Calculations on a sheet of Sn2S3 in P21/m (1 layer) with BEEF-vdW yield an E_f of -0.4 eV atom⁻¹.
With LDA, we obtain for orthorhombic GaZr2Y in Cmcm (remark: doubtful: it includes the strain energy of another functional's geometry) an E_f of -0.3 eV atom⁻¹.